Q: What does PBEsol give for Si: silicon with 1 C and 2 Si added, in charge state +2, structure a974c4?
A: The energy difference ΔE with respect to the starting configuration is -0.45 eV.

Q: What does PBEsol give for HfO₂ (monoclinic, (1̄11) surface, added atoms: 2 F and 1 H, structure ID 714177)?
A: The energy difference ΔE with respect to the starting configuration is -2.01 eV.